the gas-phase reaction CH3CH2CH2N(CH3)CH3 → HN(CH3)2 + CH3CHCH2 was studied in r2SCAN-D4//PBE0-D3(BJ) (remark: not checked against measurements), where its molar reaction enthalpy at 298 K equals 77.2 kJ mol⁻¹.
Within ωB97M-V//ωB97X-D3(BJ), the gas-phase oxidative addition NbCp(CO)3 + Si2H6 → Nb(SiH3)2Cp(CO)3 (remark: this method missed its lab check on transition metals' reaction enthalpies) is found to have a ΔH of reaction at 298 K of -114.4 kJ mol⁻¹, a molar Gibbs energy change on reaction at 100 °C and a pressure of 1 bar of -43.0 kJ mol⁻¹, a molar Gibbs energy change on reaction at 200 °C and a pressure of 1 bar of -24.1 kJ mol⁻¹, a molar Gibbs energy change on reaction at 300 °C and a pressure of 1 bar of -5.4 kJ mol⁻¹ and a molar Gibbs energy change on reaction at 400 °C and a pressure of 1 bar of 13.2 kJ mol⁻¹.
Within r2SCAN-D4//ωB97X-D3(BJ), the gas-phase addition WO2Cl2 + HCl → WO(OH)Cl3 (remark: not checked against measurements) is found to have a ΔH of reaction at 298 K of -41.6 kJ mol⁻¹.
the gas-phase reaction Hf(NMe2)3(NiPr2) → Hf(NHiPr)(NMe2)3 + propene was studied in PBE0-D3(BJ) (remark: not checked against measurements), where its enthalpy change of the reaction at 298 K equals 80.0 kJ mol⁻¹ and its ΔrS(298 K, 1 bar) equals 197 J/(mol K).
the gas-phase reaction Ru(tmm)(CO)2 + Si(OH)(NH2)3 → RuH(OSi(NH2)3)(tmm)(CO)2 (second reactant: a molecular model of a silanol on nitride; surface modeled: silicon nitride; tmm: trimethylenemethane) was studied in ωB97M-V//ωB97X-D3(BJ) (remark: not checked against measurements; the pair has a much lower bound form, so the molecule may stay on the site instead; the new group bends back onto the metal, which a surface may not allow; a species has a lower, rearranged form; a species is a high-lying triplet, not what would really form), where its ΔH of reaction at 298 K equals 104.0 kJ mol⁻¹, its molar Gibbs energy change on reaction at 100 °C and a pressure of 1 bar equals 166.5 kJ mol⁻¹, its molar Gibbs energy change on reaction at 200 °C and a pressure of 1 bar equals 184.5 kJ mol⁻¹, its molar Gibbs energy change on reaction at 300 °C and a pressure of 1 bar equals 202.4 kJ mol⁻¹ and its molar Gibbs energy change on reaction at 400 °C and a pressure of 1 bar equals 220.2 kJ mol⁻¹.
the gas-phase reaction S(OtBu)2 → S(OH)(OtBu) + Me2C=CH2 was studied in ωB97M(2)//PBE0-D3(BJ) (remark: not checked against measurements), where its enthalpy change of the reaction at 298 K equals 80.9 kJ mol⁻¹.
Within CCSD(T)//PBE0-D3(BJ), the gas-phase reaction Si3H8 → Si(SiH3)2 + H2 is found to have an enthalpy change of the reaction at 298 K of 226.9 kJ mol⁻¹.
the gas-phase reaction Pb(NMe2)2 → PbH(NMe2) + MeN=CH2 was studied in r2SCAN-D4//PBE0-D3(BJ) (remark: not checked against measurements), where its enthalpy change of the reaction at 298 K equals 112.3 kJ mol⁻¹.
Within CCSD(T)//ωB97X-D3(BJ), gas-phase CH$_3$OH activation by Ru(CO)$_3$ through oxidative addition to yield RuH(CH$_3$O)(CO)$_3$ (remark: the same calculation in ωB97M-V missed its lab check on transition metals' reaction enthalpies) is found to have a ΔH of reaction at 298 K of -125.5 kJ mol⁻¹.
the gas-phase reaction Hf(OMe)4 → HfH(OMe)3 + HCHO was studied in PBE0-D3(BJ) (remark: not checked against measurements), where its enthalpy change of the reaction at 298 K equals 252.3 kJ mol⁻¹ and its ΔrS(298 K, 1 bar) equals 158 J/(mol K).
Within PBE0-D3(BJ), the gas-phase reaction InF3 + NH3 → InF2(NH2) + HF (remark: not checked against measurements) is found to have an enthalpy change of the reaction at 298 K of 21.3 kJ mol⁻¹ and a ΔrS(298 K, 1 bar) of 7 J/(mol K).
the gas-phase reaction in which the acetylacetonate complex Rh(acac)(CO) oxidatively adds SiH$_2$Cl$_2$ to afford RhH(SiHCl$_2$)(acac)(CO) (acac: acetylacetonate) was studied in r2SCAN-D4//ωB97X-D3(BJ) (remark: the same calculation in ωB97M-V missed its lab check on transition metals' reaction enthalpies), where its ΔH of reaction at 298 K equals -201.4 kJ mol⁻¹.
the gas-phase reaction CH3CH(CH3)NCCHNC(CH3)CH3 → CH3C(CH3)NCH + CH3CH(CH3)NC was studied in ωB97M(2)//PBE0-D3(BJ) (remark: not checked against measurements), where its molar reaction enthalpy at 298 K equals 181.5 kJ mol⁻¹.
the gas-phase reaction MgH2 + H2O → MgH(OH) + H2 was studied in PBE0-D3(BJ) (remark: not checked against measurements), where its enthalpy change of the reaction at 298 K equals -98.5 kJ mol⁻¹ and its ΔrS(298 K, 1 bar) equals 4 J/(mol K).
the gas-phase reaction Si(vinyl)(NMe2)3 → SiH(NMe2)3 + C2H2 was studied in ωB97M(2)//PBE0-D3(BJ) (remark: not checked against measurements), where its enthalpy change of the reaction at 298 K equals 179.6 kJ mol⁻¹.
Within RPBE//PBE0-D3(BJ), the gas-phase reaction Al(C2H5)2Cp → Al(C2H5)(CH2)Cp + CH3 (remark: not checked against measurements) is found to have a molar reaction enthalpy at 298 K of 306.6 kJ mol⁻¹.
the gas-phase reaction P(nPr)3 → PH(nPr)2 + propene was studied in ωB97M(2)//PBE0-D3(BJ) (remark: not checked against measurements), where its enthalpy change of the reaction at 298 K equals 105.0 kJ mol⁻¹.
Within ωB97M-V//PBE0-D3(BJ), the gas-phase reaction MgCp2 + HF → MgCpF + CpH (remark: not checked against measurements) is found to have an enthalpy change of the reaction at 298 K of -26.0 kJ mol⁻¹, a ΔG$_{rxn}$ at 298 K and 1 bar of -36 kJ mol⁻¹, a ΔG$_{rxn}$ at 500 K and 1 bar of -44 kJ mol⁻¹ and a ΔG$_{rxn}$ at 700 K and 1 bar of -51 kJ mol⁻¹.
Within PBE0-D3(BJ), the gas-phase reaction Y(OiPr)3 + NH3 → Y(NH2)(OiPr)2 + iPrOH (remark: not checked against measurements) is found to have an enthalpy change of the reaction at 298 K of 78.7 kJ mol⁻¹ and a ΔrS(298 K, 1 bar) of 20 J/(mol K).
the gas-phase ligand-exchange reaction TaI$_5$ + SiH$_2$Cl$_2$ → TaClI$_4$ + SiH$_2$ClI was studied in PBE0-D3(BJ)//ωB97X-D3(BJ) (remark: not checked against measurements), where its ΔH of reaction at 298 K equals 1.0 kJ mol⁻¹.
Within CCSD(T)//PBE0-D3(BJ), the gas-phase reaction SnH3F → SnH2 + HF (remark: not checked against measurements) is found to have an enthalpy change of the reaction at 298 K of 120.9 kJ mol⁻¹.
the gas-phase reaction SiMe3(NC4H8) + H2O → SiMe3(OH) + pyrrolidine (NC4H8: pyrrolidino) was studied in ωB97M-V//PBE0-D3(BJ) (remark: not checked against measurements), where its enthalpy change of the reaction at 298 K equals -37.9 kJ mol⁻¹, its ΔG$_{rxn}$ at 298 K and 1 bar equals -46 kJ mol⁻¹, its ΔG$_{rxn}$ at 500 K and 1 bar equals -53 kJ mol⁻¹ and its ΔG$_{rxn}$ at 700 K and 1 bar equals -60 kJ mol⁻¹.
Within r2SCAN-D4//ωB97X-D3(BJ), gas-phase NH$_3$ activation by Co(CO)$_2$(NO) through oxidative addition to yield CoH(NH$_2$)(CO)$_2$(NO) (remark: the same calculation in ωB97M-V missed its lab check on transition metals' reaction enthalpies; spin-contaminated; a species has a lower, rearranged form; the path may end in a higher isomer of the product) is found to have a ΔH of reaction at 298 K of 84.8 kJ mol⁻¹.
Within PBE0-D3(BJ), the gas-phase reaction GaH2(NiPr2) → GaH2(NHiPr) + propene (remark: not checked against measurements) is found to have an enthalpy change of the reaction at 298 K of 71.3 kJ mol⁻¹ and a ΔrS(298 K, 1 bar) of 191 J/(mol K).
the gas-phase reaction Si(tBu)F3 → SiHF3 + Me2C=CH2 was studied in r2SCAN-D4//PBE0-D3(BJ) (remark: not checked against measurements), where its enthalpy change of the reaction at 298 K equals 120.2 kJ mol⁻¹.
Within ωB97M(2)//PBE0-D3(BJ), the gas-phase reaction IrCl(CO)2 + NH3 → Ir(NH2)(CO)2 + HCl (remark: not checked against measurements) is found to have an enthalpy change of the reaction at 298 K of 52.9 kJ mol⁻¹.
the gas-phase reaction TaHF4 → TaF3 + HF was studied in PBE0-D3(BJ) (remark: not checked against measurements), where its enthalpy change of the reaction at 298 K equals 285.0 kJ mol⁻¹ and its ΔrS(298 K, 1 bar) equals 139 J/(mol K).
Within PBE0-D3(BJ)//ωB97X-D3(BJ), the reaction SiCl$_4$(g) + Si$_2$H$_6$(g) → SiH$_3$SiCl$_3$(g) + SiH$_3$Cl(g) (remark: not checked against measurements) is found to have a ΔH of reaction at 298 K of -2.3 kJ mol⁻¹.
the gas-phase reaction SiCl3OCH(CH3)2 → SiCl3OCHCH3 + CH3 was studied in optB88-vdW//PBE0-D3(BJ) (remark: not checked against measurements), where its molar reaction enthalpy at 298 K equals 354.8 kJ mol⁻¹.
the gas-phase protolysis Cu(Me-amd) + HCl → CuCl + HMe-amd (HMe-amd: N,N'-dimethylacetamidine, Me-amd: N,N'-dimethylacetamidinate) was studied in ωB97M-V//ωB97X-D3(BJ) (remark: this method missed its lab check on transition metals' reaction enthalpies), where its ΔH of reaction at 298 K equals -78.0 kJ mol⁻¹, its molar Gibbs energy change on reaction at 100 °C and a pressure of 1 bar equals -83.7 kJ mol⁻¹, its molar Gibbs energy change on reaction at 200 °C and a pressure of 1 bar equals -85.4 kJ mol⁻¹, its molar Gibbs energy change on reaction at 300 °C and a pressure of 1 bar equals -87.1 kJ mol⁻¹ and its molar Gibbs energy change on reaction at 400 °C and a pressure of 1 bar equals -88.7 kJ mol⁻¹.
Within r2SCAN-D4//PBE0-D3(BJ), the gas-phase reaction AlCl2(NHEt) → AlCl2(NH2) + C2H4 (remark: not checked against measurements) is found to have an enthalpy change of the reaction at 298 K of 68.3 kJ mol⁻¹.
Within r2SCAN-D4//PBE0-D3(BJ), the gas-phase reaction Mo(NtBu)2(StBu)2 + NH3 → Mo(NtBu)2(NH2)(StBu) + tBuSH (remark: not checked against measurements) is found to have an enthalpy change of the reaction at 298 K of 53.0 kJ mol⁻¹.